First-principles data

With vdW-DF2, we obtain for Cd2HfAlPd4 (space group #129) (superlattice period 2 + 2) an electronic DOS in a window of about ±0.4 eV centered on the Fermi energy of 0.475 states/eV per atom.